Computed values

DFT-r2SCAN gives Te substituting for As (site 1 of 3) in Ga8PAs7 in R3 (1 in 14) a calculated gap between the highest occupied and lowest unoccupied levels of 0.000 eV.
DFT-PBEsol predicts that the (1 1 0) surface plane of orthorhombic Tl<sub>2</sub>Cu<sub>2</sub>SnSe<sub>4</sub> in No. 42 (12.0-Å-thick slab) has an electron affinity of 4.6 eV.
DFT (LDA) gives the (1 0 0) surface plane of monoclinic PtPd<sub>5</sub> in No. 12 (9.0-Å-thick slab) a calculated band gap E<sub>g</sub> of 0.0 eV.
DFT-HSE06 gives the (0 0 1) surface plane of orthorhombic MgZr<sub>2</sub>N<sub>3</sub> in No. 62 (4.8-Å-thick slab) a WF of 2.8 eV.
PET-MAD-S 1.6 (machine-learned potential) predicts that Zr6RuIn2 in P-62m has a VRH shear modulus G of 38.71 GPa, a Hill Young's modulus E<sub>H</sub> of 102.2 GPa, a c<sub>11</sub> of 141.3 GPa, a c<sub>12</sub> of 81.72 GPa, a c<sub>13</sub> of 70.54 GPa and a c<sub>33</sub> of 129.7 GPa.
DFT-HSE06 predicts that hexagonal Ti<sub>3</sub>Pd<sub>2</sub>PtIn<sub>3</sub> in No. 189 has a polycrystalline longitudinal sound velocity of 4.680 km/s, a speed of sound (shear waves, polycrystal) of 2.431 km/s and an elastic Debye temperature θ<sub>D</sub> of 311.7 K.
DFT-HSE06 gives the (10-11) surface plane of trigonal SrMn<sub>2</sub>F<sub>6</sub> in No. 162 (14.0-Å-thick slab) a calculated band gap E<sub>g</sub> of 4.5 eV.
DFT-HSE06 gives CaRu2P2 in I4/mmm a density of states within about 0.4 eV of the Fermi energy of 0.218 states/eV per atom.
DFT-PBEsol gives a (10-10) surface slab of Ta<sub>2</sub>Co<sub>3</sub>Sn (around 13 Å in thickness, indices relative to the ordered structure's axes, outermost Co exchanged for Ir) a WF of 4.8 eV.
DFT-HSE06 predicts that the (1 0 0) surface plane of tetragonal TiMo<sub>2</sub>Ga<sub>2</sub> in No. 127 (16.7-Å-thick slab) has a calculated band gap E<sub>g</sub> of 0.0 eV.
DFT-r2SCAN gives tetragonal SrAl<sub>3</sub>Si in No. 107 an a-axis length of 4.456 Å and a unit-cell parameter c of 10.68 Å.
DFT-PBEsol predicts that the (11-20) surface of KBiSTe in R3m (4.3 Å film) has a calculated smallest direct gap of 2.063 eV.